DFT results

HISS+SOC gives the (110) surface of MgHfNiZn (F-43m) (4.4 Å film) (remark: doubtful: it includes the strain energy of another functional's geometry) a surface energy of 1.42 J/m². PBEsol+SOC predicts that W replacing Nb in NbRh (P4/mmm, #123) (doped with 25% tungsten) has a DOS near EF (about ±0.4 eV) of 0.804 states/eV per atom. PET-OMat-S (machine-learned potential) gives a neutral vacancy on the Ti sublattice in Zn₂TiO₄ (Fd-3m, #227) (28-atom supercell, referenced to the pure elements) an E_f of 13.16 eV. PBEsol gives Mn₈Co (I4/mmm, #139) (remark: not the ground state; doubtful) an enthalpy of formation of 0.00 eV/atom. PET-OMAD-S (machine-learned potential) predicts that a neutral vacancy on the Ir sublattice in IrPdZnSn (I-4m2, #119) (32-atom supercell, referenced to the pure elements) has an E_f of 0.62 eV. HSE06 predicts that a neutral Ta-on-W antisite (next to 4 Ta, 1 V and 9 W) in TaVW4 (P4/mmm) (24-atom cell) has a DOS near EF (about ±0.4 eV) of 0.476 states/eV per atom. HSE06+D3(BJ) gives a sheet of SbSe (C2/m) (2 layers) an ionization energy of 4.94 eV. HISS predicts that KCN6O2 (P-1) has a theoretical minimum direct band gap of 5.044 eV. r2SCAN gives the (10-10) surface of TaCo (P63/mmc) (12.9 Å film) a surface energy of 3.09 J/m². HSE12+SOC predicts that a sheet of HgPF6Br (P1) (2 layers) (remark: doubtful) has an electron affinity (EA) of 9.79 eV. r2SCAN gives a (11-20)-oriented surface of CaZnPH (R-3m, #166) (d_slab = 6.0 Å) an ionization energy of 4.27 eV. r²SCAN+rVV10 predicts that Sn₂O₃ (R-3, #148) has a lattice parameter a of 5.326 Å, a unit-cell edge length c of 20.46 Å, a mass density of 5.657 g/cc, an average distance from each atom to its closest neighbor of 2.084 Å and a mean bond length at the Sn site for 3-fold coordination of 2.108 Å. r2SCAN gives neutral antisite Co on the Sn sublattice (6-fold site) in Co₃Sn₂ (R-3m, #166) (Co-rich limit, 30-atom supercell) an E_f of 1.22 eV. optPBE-vdW predicts that a (110)-oriented surface of FePt₄Pd₄ (I4/mmm, #139) (d_slab = 17.4 Å) has a magnetization M of 0.58 Bohr magnetons per atom. r2SCAN gives the neutral O interstitial in AgIn₄AlSe₈ (P-42m, #111) (supercell size: 28 atoms) a largest displacement magnitude among host-lattice atoms of 0.427 Å. r2SCAN gives a (110)-oriented surface of Cd₂SeTe (Pmn2₁, #31) (d_slab = 8.0 Å) an electron affinity (EA) of 4.32 eV.